{"formula": "D022 VNi₃", "sg": "I4/mmm, tetragonal", "xc": "r²SCAN", "net spin moment [μB per atom]": 0.0}
{"formula": "NiV3S6", "sg": "P-1", "xc": "r²SCAN", "net spin moment [μB per atom]": 0.3}
{"formula": "rhombohedral C3 Ca1 K4 N6", "sg": "R3̄m, rhombohedral", "xc": "HSE", "net spin moment [μB per atom]": 0.0}
{"formula": "trigonal Cd2 F6 Sn1", "sg": "P3̄1m, trigonal", "xc": "r2SCAN+rVV10", "net spin moment [μB per atom]": 0.0}
{"formula": "Sc2TiO5", "sg": "C2/m", "xc": "r²SCAN", "net spin moment [μB per atom]": 0.0}
{"formula": "TlSmSe2", "sg": "R-3m", "xc": "r2SCAN+rVV10", "remark": "4f moments left out", "net spin moment [μB per atom]": 0.0}
{"formula": "hexagonal K2 P3 W3", "sg": "P6̄m2, hexagonal", "xc": "GGA-PBE", "net spin moment [μB per atom]": 0.0}
{"formula": "LaPtSi2", "sg": "Cmcm", "xc": "r²SCAN", "net spin moment [μB per atom]": 0.0}